First-principles data

| Formula | System | Functional | Remark | Result |
|---|---|---|---|---|
| clean α-Al2O3(0001) | surface O atom (bonded to 2 Al, and to Si of the adsorbate; 0.2 Å above the adsorbate-free surface's top heavy atom) beside intact adsorbed SiH2(NEt2)2, θ = 0.73 nm⁻² | r2SCAN ΔSCF on r2SCAN+rVV10 geometries | its lab check passed, but had no case like this; partly dissociated, with a bond stretched by over 18% | O 1s core-level binding energy (CLBE, from the surface's pre-adsorption vacuum level, aligned to one measured peak) 536.74 eV; binding energy offset of the oxygen 1s photoemission peak from the substrate's own peak 1.40 eV; O 1s XPS shift due to initial-state effects, measured from the substrate's own peak 1.36 eV; final-state contribution to the O 1s core-level shift relative to the substrate peak 0.04 eV |
| Mo(110), with half a layer of O in threefold hollows (2×1) | surface O atom (bonded to 3 Mo, and to Ru of the adsorbate; 0.1 Å above the adsorbate-free surface's top heavy atom) beside reacted (benzene)(1,3-cyclohexadiene)ruthenium (split into C6H8Ru (on Mo and O) and C6H6 (with no bond to the surface)), coverage 0.89 per nm² | r2SCAN ΔSCF on r2SCAN+rVV10 geometries | its lab check passed, but had no case like this; other products may be lower | O 1s binding energy (referenced to the Fermi level, calibrated to one measured line) 530.59 eV |
| Mo(110)/m-HfO2(010)/Mo(110) (+5.6 O/nm²) | O atom (bonded to 4 Hf at 2.12 to 2.40 Å; 2.2 Å from the defect's centre; 4.0 Å into the monoclinic HfO2(010) from the electrode's outer plane) at an O vacancy (1.9 Å into the monoclinic HfO2(010) from the electrode's outer plane) in a stack | PBEsol ΔSCF on r2SCAN geometries | atoms' shifts narrowly missed their lab check; one small model of the interface; the oxide's binding energies are probably too high | O 1s binding energy relative to the Fermi level, calibrated to one measured line 531.42 eV |
| clean amorphous InGaZnO4 | surface O atom (bonded to Ga, and to Si of the adsorbate; 0.5 Å above the adsorbate-free surface's top heavy atom) beside reacted SiH2Cl2 (split into ClH2Si (on O and Zn) and Cl (on Ga)), θ = 0.86 nm⁻² | HSE06 ΔSCF on r2SCAN+rVV10 geometries | its lab check passed, but had no case like this; one small patch, and a learned potential made the glass; other products may be lower | O 1s core-level binding energy (CLBE, from the surface's pre-adsorption vacuum level, aligned to one measured peak) 537.31 eV; binding energy offset of the oxygen 1s photoemission peak from the substrate's own peak 1.26 eV |
| OH-terminated α-cristobalite SiO2(101) bearing 4.9 single Si–OH groups per square nanometer | surface O atom (bonded to H and Si, and to Nb of the adsorbate; donating an H bond to O; level with the adsorbate-free surface's top heavy atom) beside intact adsorbed NbF5, θ = 0.61 nm⁻² | HSE06 ΔSCF on r2SCAN+rVV10 geometries | its lab check passed, but had no case like this | O 1s core-level binding energy (CLBE, from the surface's pre-adsorption vacuum level, aligned to one measured peak) 539.69 eV; binding energy offset of the oxygen 1s photoemission peak from the substrate's own peak 1.74 eV |
| clean m-HfO2(-111) | O atom (bonded to H and C, and to Hf of the surface) of intact adsorbed HCOOH, θ = 0.76 nm⁻² | HSE06 ΔSCF on r2SCAN+rVV10 geometries | its lab check passed, but had no case like this; at best metastable, as a reacted form is lower | O 1s core-level binding energy (CLBE, from the surface's pre-adsorption vacuum level, aligned to one measured peak) 538.26 eV; binding energy offset of the oxygen 1s photoemission peak from the substrate's own peak 2.78 eV |
| OH/4H-SiC(0001) (1 OH on every top-layer Si) | surface O atom (bonded to H and Si, and to Hf of the adsorbate; donating an H bond to O; level with the adsorbate-free surface's top heavy atom; one of 2 alike) beside the adsorbed product of the step O-H* + Hf(NMe2)4 → O-Hf(NMe2)3* + HNMe2, θ = 1.02 nm⁻² | PBEsol ΔSCF on r2SCAN+rVV10 geometries | its lab check passed, but had no case like this; an idealized termination; the product may have lower forms | O 1s core-level binding energy (CLBE, from the surface's pre-adsorption vacuum level, aligned to one measured peak) 537.14 eV |
| hydroxylated hexagonal La2O3(0001) (10.0 OH/nm²) | surface O atom (bonded to H and 2 La, and to Mo of the adsorbate; donating an H bond to O; 0.3 Å below the adsorbate-free surface's top heavy atom) beside the adsorbed product of the step O-H* + MoO2Cl2 → O-MoO2Cl* + HCl, θ = 0.83 nm⁻² | r2SCAN ΔSCF on r2SCAN+rVV10 geometries | its lab check passed, but had no case like this; one of several forms of this termination; the surface is metastable, as it has a lower form; the product may have lower forms; a little less sure, as it converged slowly | O 1s core-level binding energy (CLBE, from the surface's pre-adsorption vacuum level, aligned to one measured peak) 535.28 eV |
| Si(100)-(2×1) with two Cl atoms per dimer, one at each end | O atom (in C3H6O; bonded to C, and to Si of the surface) of reacted acetone (inserted into a surface Si-Si bond), θ = 0.85 nm⁻² | PBEsol ΔSCF on r2SCAN+rVV10 geometries | other products may be lower | O 1s core-level binding energy (CLBE, from the surface's pre-adsorption vacuum level, aligned to one measured peak) 537.16 eV |
| clean, distorted cubic TaN(100) surface | O atom (bonded to H and C, and to Ta of the surface) of intact adsorbed acetic acid, θ = 0.65 nm⁻² | RPBE ΔSCF on r2SCAN+rVV10 geometries | its lab check passed, but had no case like this; the thin slab distorts; the surface is metastable, as it has a lower form; the slab is probably too thin, so it may be 0.4 eV off; at best metastable, as a reacted form is lower | O 1s binding energy (referenced to the Fermi level, calibrated to one measured line) 533.55 eV |
| pristine NiSi(010) in the Pnma setting with b as the smallest lattice parameter | O atom (in C2H3O; bonded to C, and to Si of the surface) of reacted acetic acid (split into C2H3O (on Ni and Si) and OH (on Si)), θ = 0.89 nm⁻² | PBEsol ΔSCF on r2SCAN+rVV10 geometries | its lab check passed, but had no case like this; the thin slab distorts; the surface is metastable, as it has a lower form; other products may be lower | O 1s binding energy (referenced to the Fermi level, calibrated to one measured line) 531.45 eV |
| bare anatase TiO2(101) | O atom (bonded to Mo, and to Ti of the surface) of intact adsorbed MoO2Cl2, coverage 0.86 per nm² | r2SCAN ΔSCF on r2SCAN+rVV10 geometries | its lab check passed, but had no case like this; partly dissociated, with a bond stretched by over 18% | O 1s core-level binding energy (CLBE, from the surface's pre-adsorption vacuum level, aligned to one measured peak) 536.30 eV; binding energy offset of the oxygen 1s photoemission peak from the substrate's own peak 0.72 eV; O 1s XPS shift due to initial-state effects, measured from the substrate's own peak 0.56 eV; final-state contribution to the O 1s core-level shift relative to the substrate peak 0.16 eV |